Calculated properties

- Al4W (I4/m): LDA density of states within about 0.2 eV of the Fermi level 0.505 states/eV per atom
- Al3MnNiPtZr3 (P-6): HISS (remark: doubtful) density of states within about 0.2 eV of the Fermi level 0.443 states/eV per atom
- Pd4Pt3 (R3): AM05 density of states within about 0.2 eV of the Fermi level 1.975 states/eV per atom
- Al2CuRu (Imm2): optB88-vdW density of states within about 0.2 eV of the Fermi level 0.471 states/eV per atom, mean Fermi velocity 4.183 10⁵ m/s
- TiMnTe4 (C2/m), at 6 GPa: r2SCAN+rVV10 density of states within about 0.2 eV of the Fermi level 0.378 states/eV per atom, spin polarisation near the Fermi level 51.57 %, largest spin moment on one atom 3.555 μB
- BaV2PbO6 (P4/mmm): PBEsol density of states within about 0.2 eV of the Fermi level 0.344 states/eV per atom, spin polarisation near the Fermi level 12.74 %, largest spin moment on one atom 0.346 μB
- CoCrPt2 (P4/mmm): MGGAC density of states within about 0.2 eV of the Fermi level 0.954 states/eV per atom, spin polarisation near the Fermi level -19.03 %, largest spin moment on one atom 3.006 μB
- TaVW2C3 (R3m): v2-sregTM density of states within about 0.2 eV of the Fermi level 0.462 states/eV per atom
- S2Se4TaTi2 (P3m1): LDA density of states within about 0.2 eV of the Fermi level 0.485 states/eV per atom
- V2MoO6 (P-31m), +1.2% biaxial strain in the (0001) plane: TM density of states within about 0.2 eV of the Fermi level 0.302 states/eV per atom, spin polarisation near the Fermi level 97.17 %, largest spin moment on one atom 1.404 μB
- CaPPd (P6_3/mmc), +1% biaxial strain in the (10-10) plane: rMS-RPBEl density of states within about 0.2 eV of the Fermi level 0.543 states/eV per atom, energy relative to the unstrained cell 1.721 meV/atom, mean in-plane stress, positive in tension 1.339 GPa
- ZrPtSe3Te (Cm), at 1.5 GPa: r2SCAN+rVV10 density of states within about 0.2 eV of the Fermi level 0.214 states/eV per atom
- CsKPb2Tl2 (P4mm): LDA (remark: doubtful: the k-mesh, or the interpolation on it, may be too coarse) density of states within about 0.2 eV of the Fermi level 0.390 states/eV per atom
- Fe2MnPd5Pt2 (P4mm), on the lattice of MnFe2Pt2Ni5: r2SCAN+rVV10 density of states within about 0.2 eV of the Fermi level 0.697 states/eV per atom, spin polarisation near the Fermi level -25.84 %, largest spin moment on one atom 3.697 μB
- AsCoPd (P4/nmm): LDA density of states within about 0.2 eV of the Fermi level 0.200 states/eV per atom
- Cu4In3Sn3 (P3m1): LDA (remark: doubtful) density of states within about 0.2 eV of the Fermi level 0.317 states/eV per atom
- CaIn2Ir2 (I4/mmm), started as I4/mmm: PBEsol density of states within about 0.2 eV of the Fermi level 0.445 states/eV per atom, energy relative to the Fmmm structure 1.59 meV/atom
- Hf2ZrMoN2 (Amm2): r2SCAN density of states within about 0.2 eV of the Fermi level 0.444 states/eV per atom
- LuCoGe3 (I4mm): LDA density of states within about 0.2 eV of the Fermi level 0.281 states/eV per atom
- CdPd7 (Fm-3m), -2.4% biaxial strain in the (110) plane: HISS density of states within about 0.2 eV of the Fermi level 0.933 states/eV per atom, energy relative to the unstrained cell 12.47 meV/atom, mean in-plane stress, positive in tension -5.538 GPa
- LaPbZr2 (Cmcm): PBEsol density of states within about 0.2 eV of the Fermi level 1.143 states/eV per atom, shear modulus (Hill average) 23.41 GPa, Young's modulus (Hill average) 62.58 GPa, Poisson's ratio (Hill average) 0.337, longitudinal speed of sound in a polycrystal 3.441 km/s, transverse speed of sound in a polycrystal 1.707 km/s
- FeS (P-6m2), at 12 GPa: PBEsol (remark: not the ground state) density of states within about 0.2 eV of the Fermi level 0.961 states/eV per atom, mean Fermi velocity 2.569 10⁵ m/s, spin polarisation near the Fermi level -46.62 %, largest spin moment on one atom 1.781 μB, magnetocrystalline anisotropy (positive for an easy axis) 0.345 meV/atom, magnetocrystalline anisotropy per volume (positive for an easy axis) 4.710 MJ/m³; vs measured: FeS (NiAs type, P63/mmc) at ambient pressure: magnetic anisotropy constant 0.01 MJ/m³; FeS (hexagonal) at ambient pressure: ordered moment 4 μB (for Fe, neutron diffraction)
- Co7Zr (P-6m2), on the lattice of TiCo7: MS-PBEl density of states within about 0.2 eV of the Fermi level 0.846 states/eV per atom, spin polarisation near the Fermi level -56.77 %, largest spin moment on one atom 1.666 μB
- N3Ti4 (I4/mmm), at 7.5 GPa: PBEsol density of states within about 0.2 eV of the Fermi level 0.518 states/eV per atom